{"formula": "Sr2ScSbO6", "sg": "C2/m, #12", "xc": "SevenNet-l3i5 (machine-learned potential)", "shear modulus (Hill average) [GPa]": 71.86, "Young's modulus (Hill average) [GPa]": 183.9, "Poisson's ratio (Hill average)": 0.280, "longitudinal speed of sound in a polycrystal [km/s]": 6.591, "transverse speed of sound in a polycrystal [km/s]": 3.646, "elastic Debye temperature [K]": 508.5}
{"formula": "CaFeOSe", "sg": "P21, #4", "xc": "PBEsol", "shear modulus (Hill average) [GPa]": 26.84, "Young's modulus (Hill average) [GPa]": 70.89, "Poisson's ratio (Hill average)": 0.321, "longitudinal speed of sound in a polycrystal [km/s]": 4.800, "transverse speed of sound in a polycrystal [km/s]": 2.466, "elastic Debye temperature [K]": 314.0}
{"formula": "Li2HgSiS2Se2", "sg": "Fmm2, #42", "xc": "PBEsol", "shear modulus (Hill average) [GPa]": 16.12, "Young's modulus (Hill average) [GPa]": 42.67, "Poisson's ratio (Hill average)": 0.324, "longitudinal speed of sound in a polycrystal [km/s]": 3.739, "transverse speed of sound in a polycrystal [km/s]": 1.910}
{"formula": "Co4Ni6CuAg", "sg": "I4/mmm", "xc": "EAM (force field)", "shear modulus (Hill average) [GPa]": 55.86, "Young's modulus (Hill average) [GPa]": 148.2, "highest zone-centre vibration of the computed cell [cm⁻¹]": 302.9, "energy of mixing from Co2Ni3Cu and Co2Ni3Ag in the P4/mmm structure [meV/atom]": 8.722, "Poisson's ratio (Hill average)": 0.327, "longitudinal speed of sound in a polycrystal [km/s]": 4.917}
{"formula": "Cu2SnS2Se", "sg": "Imm2, #44", "xc": "PBEsol", "shear modulus (Hill average) [GPa]": 27.15, "Young's modulus (Hill average) [GPa]": 72.58, "Poisson's ratio (Hill average)": 0.337, "longitudinal speed of sound in a polycrystal [km/s]": 4.585, "transverse speed of sound in a polycrystal [km/s]": 2.275, "elastic Debye temperature [K]": 277.6}
{"formula": "MgCd3S2Se2", "sg": "R3m", "xc": "PET-OMAD-S (machine-learned potential)", "shear modulus (Hill average) [GPa]": 15.38, "Young's modulus (Hill average) [GPa]": 42.14, "elastic constant C11 [GPa]": 79.93, "elastic constant C12 [GPa]": 44.29, "elastic constant C13 [GPa]": 38.34, "elastic constant C33 [GPa]": 83.72}
{"formula": "Ba2LaFeO6", "sg": "Fm-3m, #225", "xc": "LC-ωPBE", "remark": "not the ground state", "shear modulus (Hill average) [GPa]": 64.14, "Young's modulus (Hill average) [GPa]": 167.8, "elastic constant C11 [GPa]": 275.4, "elastic constant C12 [GPa]": 81.27, "elastic constant C44 [GPa]": 48.31, "largest spin moment on one atom [μB]": 2.667}
{"formula": "MgCdCuInSe4", "sg": "Cm", "xc": "PBEsol", "shear modulus (Hill average) [GPa]": 17.27, "Young's modulus (Hill average) [GPa]": 46.81, "highest zone-centre vibration of the computed cell [cm⁻¹]": 302.4, "energy of mixing from Mg2CuInSe4 and Cd2CuInSe4 in the Cm structure [meV/atom]": 0.136, "Poisson's ratio (Hill average)": 0.355, "longitudinal speed of sound in a polycrystal [km/s]": 3.871}
{"formula": "LaAgZnAl2", "sg": "I-4m2, #119", "xc": "PET-MAD-S 1.6 (machine-learned potential)", "shear modulus (Hill average) [GPa]": 34.38, "Young's modulus (Hill average) [GPa]": 89.69, "elastic constant C11 [GPa]": 127.2, "elastic constant C12 [GPa]": 34.62, "elastic constant C13 [GPa]": 64.79, "elastic constant C33 [GPa]": 105.0}
{"formula": "Na2TlBiI6", "sg": "R3, #146", "xc": "PET-OMat-S (machine-learned potential)", "shear modulus (Hill average) [GPa]": 4.26, "Young's modulus (Hill average) [GPa]": 11.43, "elastic constant C11 [GPa]": 16.98, "elastic constant C12 [GPa]": 9.25, "elastic constant C13 [GPa]": 9.58, "elastic constant C33 [GPa]": 17.60}
{"formula": "Ti3Al5", "sg": "Fmm2", "xc": "EAM (force field)", "remark": "doubtful: it relaxed to a cell whose proportions differ from the given one's by over 8%", "shear modulus (Hill average) [GPa]": 18.11, "Young's modulus (Hill average) [GPa]": 48.40, "Poisson's ratio (Hill average)": 0.336, "longitudinal speed of sound in a polycrystal [km/s]": 4.693, "transverse speed of sound in a polycrystal [km/s]": 2.331, "elastic Debye temperature [K]": 300.9}
{"formula": "RhCuAl2", "sg": "P4/mmm, #123", "xc": "MACE-MPA-0 (machine-learned potential)", "shear modulus (Hill average) [GPa]": 61.81, "Young's modulus (Hill average) [GPa]": 165.5, "elastic constant C11 [GPa]": 288.6, "elastic constant C12 [GPa]": 81.17, "elastic constant C13 [GPa]": 143.7, "elastic constant C33 [GPa]": 226.4}
{"formula": "CaRu2SiGe", "sg": "I4mm, #107", "xc": "SevenNet-l3i5 (machine-learned potential)", "shear modulus (Hill average) [GPa]": 45.06, "Young's modulus (Hill average) [GPa]": 119.8, "elastic constant C11 [GPa]": 196.2, "elastic constant C12 [GPa]": 84.32, "elastic constant C13 [GPa]": 82.61, "elastic constant C33 [GPa]": 161.5}
{"formula": "YRh4P3", "sg": "P4/mmm", "xc": "PET-MAD-S 1.6 (machine-learned potential)", "shear modulus (Hill average) [GPa]": 87.00, "Young's modulus (Hill average) [GPa]": 222.9, "elastic constant C11 [GPa]": 278.6, "elastic constant C12 [GPa]": 134.7, "elastic constant C13 [GPa]": 105.8, "elastic constant C33 [GPa]": 280.3}
{"formula": "MgHg4SeTe4", "sg": "R3m", "xc": "PET-OMAD-S (machine-learned potential)", "shear modulus (Hill average) [GPa]": 11.28, "Young's modulus (Hill average) [GPa]": 30.99, "elastic constant C11 [GPa]": 60.44, "elastic constant C12 [GPa]": 33.99, "elastic constant C13 [GPa]": 28.88, "elastic constant C33 [GPa]": 64.01}
{"formula": "SrSnHgO2Cl2", "sg": "Cm, #8", "xc": "MACE-MPA-0 (machine-learned potential)", "shear modulus (Hill average) [GPa]": 14.41, "Young's modulus (Hill average) [GPa]": 37.71, "Poisson's ratio (Hill average)": 0.308, "longitudinal speed of sound in a polycrystal [km/s]": 3.105, "transverse speed of sound in a polycrystal [km/s]": 1.635, "elastic Debye temperature [K]": 193.0}
{"formula": "Ba2NiAgAs2", "sg": "P-6m2, #187", "xc": "PET-OMat-S (machine-learned potential)", "shear modulus (Hill average) [GPa]": 23.81, "Young's modulus (Hill average) [GPa]": 61.67, "elastic constant C11 [GPa]": 90.68, "elastic constant C12 [GPa]": 43.55, "elastic constant C13 [GPa]": 31.13, "elastic constant C33 [GPa]": 67.14}
{"formula": "TmLa2O4I", "sg": "P4/mmm, #123", "xc": "SevenNet-l3i5 (machine-learned potential)", "shear modulus (Hill average) [GPa]": 32.43, "Young's modulus (Hill average) [GPa]": 83.72, "elastic constant C11 [GPa]": 139.9, "elastic constant C12 [GPa]": 55.35, "elastic constant C13 [GPa]": 30.93, "elastic constant C33 [GPa]": 101.2}
{"formula": "Rb2ZnCl4", "sg": "I4/mmm", "xc": "PET-MAD-S 1.6 (machine-learned potential)", "shear modulus (Hill average) [GPa]": 11.47, "Young's modulus (Hill average) [GPa]": 29.57, "elastic constant C11 [GPa]": 41.72, "elastic constant C12 [GPa]": 9.12, "elastic constant C13 [GPa]": 16.25, "elastic constant C33 [GPa]": 44.90}
{"formula": "AgCo7", "sg": "P4/mmm, #123", "xc": "SevenNet-l3i5 (machine-learned potential)", "shear modulus (Hill average) [GPa]": 67.39, "Young's modulus (Hill average) [GPa]": 178.9, "elastic constant C11 [GPa]": 281.4, "elastic constant C12 [GPa]": 71.21, "elastic constant C13 [GPa]": 160.0, "elastic constant C33 [GPa]": 210.4}
{"formula": "ordered MoS1.75Se0.25", "sg": "Cm, #8", "xc": "PET-MAD-S 1.6+D3(BJ) (machine-learned potential)", "shear modulus (Hill average) [GPa]": 38.54, "Young's modulus (Hill average) [GPa]": 92.74, "Poisson's ratio (Hill average)": 0.203}
{"formula": "Na4CaSb2", "sg": "R-3m, #166", "xc": "PET-OMAD-S (machine-learned potential)", "shear modulus (Hill average) [GPa]": 14.42, "Young's modulus (Hill average) [GPa]": 36.00, "elastic constant C11 [GPa]": 49.06, "elastic constant C12 [GPa]": 23.21, "elastic constant C13 [GPa]": 6.91, "elastic constant C33 [GPa]": 45.06}
{"formula": "Y3Fe2Zn", "sg": "P4/mmm, #123", "xc": "HSE06", "remark": "doubtful", "shear modulus (Hill average) [GPa]": 40.60, "Young's modulus (Hill average) [GPa]": 99.33, "elastic constant C11 [GPa]": 97.90, "elastic constant C12 [GPa]": 45.04, "elastic constant C13 [GPa]": 38.04, "elastic constant C33 [GPa]": 100.7}
{"formula": "Ti2HfN3", "sg": "Immm, #71", "xc": "PET-OMat-S (machine-learned potential)", "shear modulus (Hill average) [GPa]": 144.8, "Young's modulus (Hill average) [GPa]": 365.3, "Poisson's ratio (Hill average)": 0.262, "longitudinal speed of sound in a polycrystal [km/s]": 7.301, "transverse speed of sound in a polycrystal [km/s]": 4.149, "elastic Debye temperature [K]": 629.0}
{"formula": "CdZn5S5Se", "sg": "P3m1, #156", "xc": "Stillinger-Weber (force field)", "shear modulus (Hill average) [GPa]": 31.71, "Young's modulus (Hill average) [GPa]": 84.15, "elastic constant C11 [GPa]": 124.6, "elastic constant C12 [GPa]": 57.73, "elastic constant C13 [GPa]": 57.57, "elastic constant C33 [GPa]": 134.6}
{"formula": "SrAl2P2", "sg": "R-3m, #166", "xc": "PBEsol", "shear modulus (Hill average) [GPa]": 43.47, "Young's modulus (Hill average) [GPa]": 107.3, "elastic constant C11 [GPa]": 135.7, "elastic constant C12 [GPa]": 32.36, "elastic constant C13 [GPa]": 37.04, "elastic constant C33 [GPa]": 122.6}
{"formula": "MgGeAs2", "sg": "I-42d", "xc": "r²SCAN", "shear modulus (Hill average) [GPa]": 29.46, "Young's modulus (Hill average) [GPa]": 75.98, "elastic constant C11 [GPa]": 92.61, "elastic constant C12 [GPa]": 44.29, "elastic constant C13 [GPa]": 48.79, "elastic constant C33 [GPa]": 74.71}
{"formula": "TlAlPAs", "sg": "R3m, #160", "xc": "LDA", "shear modulus (Hill average) [GPa]": 33.61, "Young's modulus (Hill average) [GPa]": 86.59, "elastic constant C11 [GPa]": 121.4, "elastic constant C12 [GPa]": 46.57, "elastic constant C13 [GPa]": 37.55}
{"formula": "ordered InAs0.8Sb0.2", "sg": "R3m, #160", "xc": "PBEsol", "shear modulus (Hill average) [GPa]": 23.87, "Young's modulus (Hill average) [GPa]": 62.14, "elastic constant C11 [GPa]": 88.10, "elastic constant C12 [GPa]": 37.16, "elastic constant C13 [GPa]": 30.89, "elastic constant C33 [GPa]": 95.98}
{"formula": "La4Lu2O9", "sg": "P3m1, #156", "xc": "PBEsol", "shear modulus (Hill average) [GPa]": 33.06, "Young's modulus (Hill average) [GPa]": 91.52, "elastic constant C11 [GPa]": 214.9, "elastic constant C12 [GPa]": 148.2, "elastic constant C13 [GPa]": 90.43}
{"formula": "GdIr", "sg": "P63/mmc, #194", "xc": "PET-OMat-S (machine-learned potential)", "shear modulus (Hill average) [GPa]": 30.65, "Young's modulus (Hill average) [GPa]": 83.71, "elastic constant C11 [GPa]": 135.1, "elastic constant C12 [GPa]": 68.74, "elastic constant C13 [GPa]": 97.51, "elastic constant C33 [GPa]": 157.6}
{"formula": "Nb3Mo4", "sg": "R-3m, #166", "xc": "PET-OMAD-S (machine-learned potential)", "shear modulus (Hill average) [GPa]": 73.58, "Young's modulus (Hill average) [GPa]": 197.8, "elastic constant C11 [GPa]": 304.8, "elastic constant C12 [GPa]": 156.9, "elastic constant C13 [GPa]": 174.9, "elastic constant C33 [GPa]": 279.0}